First-principles data

GaCu<sub>14</sub>Mg in Amm2
functional: r2SCAN
states at the Fermi level per eV per atom of its element (Cu 3d): 0.11
states at the Fermi level per eV per atom of its element (Ga 4s): 0.086
states at the Fermi level per eV per atom of its element (Ga 4p): 0.51

In<sub>3</sub>AuBa<sub>4</sub> in P4/mmm
functional: r2SCAN
volume: 37 Å³/atom

BaTlI<sub>3</sub> in R-3
functional: r2SCAN+rVV10
formation energy: -1.5 eV/atom

AuZn3 in P63/mmc
functional: r2SCAN
permittivity at 633 nm (ε1): -5.7
permittivity at 633 nm (ε2): 30

SnPd<sub>5</sub> in Cmmm
functional: r2SCAN
states at Fermi level with spin-orbit coupling: 0.48 per eV per atom

ordered Sr<sub>0.25</sub>Ca<sub>0.75</sub>CO<sub>3</sub> in R32
functional: r2SCAN
volume: 13 Å³/atom

EuLiK<sub>2</sub>Cl<sub>6</sub> in Fm-3m
functional: r2SCAN+rVV10
mean Bader basin volume (K): 24.3 Å³
mean Bader basin volume (Li): 3.4 Å³
mean Bader basin volume (Eu): 16.2 Å³
mean Bader basin volume (Cl): 33.8 Å³

FeCO<sub>3</sub> in C2/c
functional: r2SCAN+U
distance to the next valence band of its spin: 0.00 eV

La2Co2SnSi in P4mm
functional: r2SCAN
site moments (Co): 1.48 μB

Co<sub>5</sub>Hf<sub>4</sub>Mg in P4/mmm
functional: r2SCAN
nearest neighbours (Hf–Co): 2.64 Å
nearest neighbours (Mg–Co): 2.76 Å

Ag<sub>2</sub>Sr<sub>2</sub>SeSF<sub>2</sub> in P4mm
functional: r2SCAN
quadrupole coupling size (S): 4.63 MHz
highest NQR line (S): 2.31 MHz
field gradient Vzz (F): 0.40 ×10²¹ V/m²
field gradient's asymmetry (F): 0.58

Ga<sub>3</sub>AuNa in I4mm
functional: r2SCAN
reflectance (450 nm): 55 %
reflectance (550 nm): 67 %
reflectance (633 nm): 71 %
reflectance (650 nm): 72 %

Ir<sub>2</sub>Sm<sub>5</sub> in C2/c
functional: r2SCAN
resistivity times mean free path along worst axis: 30.5 ×10⁻¹⁶ Ω m²

NpSe2S in P21/m
functional: r2SCAN+rVV10 shifted to the HSE06 gap
refractive index at long wavelengths: 2.93
electronic permittivity: 8.57
refractive index at 589 nm: 3.32
birefringence at long wavelengths: 0.634
birefringence at 589 nm: 0.435
onset of direct absorption at 1 per μm: 1.33 eV

ZnAu<sub>4</sub>Pd<sub>4</sub> in I4/mmm
functional: r2SCAN
interband ε2 (0.5 eV): 29
interband ε2 (0.75 eV): 24
interband ε2 (1 eV): 26
interband ε2 (1.25 eV): 22
interband ε2 (1.5 eV): 20
interband ε2 (2 eV): 15

Al<sub>2</sub>Ir<sub>2</sub>NiCoZr<sub>2</sub> in P-4m2
functional: r2SCAN
remark: metallic, and in good metals electrons carry most of the heat
bulk over shear modulus: 2.88
longitudinal sound speed: 5.23 km/s
transverse sound speed: 2.55 km/s
mean sound speed: 2.86 km/s
Debye temperature: 345 K
minimum lattice thermal conductivity: 0.94 W/(m K)

Ir<sub>4</sub>AgS<sub>8</sub> in C2/m
functional: r2SCAN
states at Fermi level with spin-orbit coupling: 0.33 per eV per atom

Ba2Mg6Ag3 in P-62m
functional: r2SCAN
interband ε2 (0.5 eV): 96
interband ε2 (0.75 eV): 52
interband ε2 (1 eV): 37
interband ε2 (1.25 eV): 28
interband ε2 (1.5 eV): 18
interband ε2 (2 eV): 8.8

FrRu(SO4)2 in C2/m
functional: HSE06
calculated least direct gap: 2.40 eV

CoKBr<sub>2</sub>F in P2<sub>1</sub>/m
functional: r2SCAN+U+rVV10
electrons per atom (filled shells, K 3p): 6.0
band centre from the valence band top (filled shells, K 3p): -11.53 eV
electrons per atom (filled shells, Co 3d): 7.2
band centre from the valence band top (filled shells, Co 3d): -2.95 eV
electrons per atom (filled shells, Br 4p): 5.6
band centre from the valence band top (filled shells, Br 4p): -1.68 eV

VNb<sub>4</sub>Ge<sub>3</sub> in I4/mcm
functional: r2SCAN
log moment slope with log volume: 6.94
hydrostatic bulk modulus: 183 GPa

VRh2Pt4 in C2/m
functional: r2SCAN
states at the Fermi level: 0.97 per eV per atom

Dy2Co3Ga9 in Cmcm
functional: r2SCAN
remark: 4f levels left out
calculated band gap: 0.0 eV

Mg2AgAl3 in P63/mmc
functional: r2SCAN
states at the Fermi level per eV per atom of its element (Ag 4d): 0.079
states at the Fermi level per eV per atom of its element (Al 3p): 0.29

Re<sub>2</sub>Lu<sub>5</sub>O<sub>12</sub> in C2/m
functional: r2SCAN
distance to the next valence band of its spin: 0.27 eV

Pt<sub>6</sub>MgSc in P4/mmm
functional: r2SCAN
states at the Fermi level: 0.82 per eV per atom

TlRbS<sub>2</sub> in I4/mcm
functional: r2SCAN+rVV10
energy above hull: 0.0 meV/atom
cohesive energy: 3.13 eV/atom
density: 5.35 g/cm³
formation energy with spin-orbit coupling: -0.791 eV/atom

Ba<sub>3</sub>AsI<sub>2</sub> in C2/m
functional: r2SCAN+rVV10
calculated band gap: 0.0 eV

Cr<sub>3</sub>BaCsF<sub>12</sub> in C2/c
functional: r2SCAN+U
Curie Weiss temperature: -11 K

RhScBa<sub>2</sub>O<sub>6</sub> in Fm-3m
functional: r2SCAN
states at the Fermi level per eV per atom of its element (Ba 5d): 0.056
states at the Fermi level per eV per atom of its element (Sc 3d): 0.077
states at the Fermi level per eV per atom of its element (Rh 4d): 1.52
states at the Fermi level per eV per atom of its element (O 2p): 0.23

Fr5HF4 in I4/m
functional: r2SCAN+rVV10 shifted to the HSE06 gap
refractive index at 589 nm (across c): 1.68
refractive index at 589 nm (along c): 1.69

Ga<sub>2</sub>Au<sub>2</sub>MgLa in P-3m1
functional: r2SCAN
bulk modulus: 90 GPa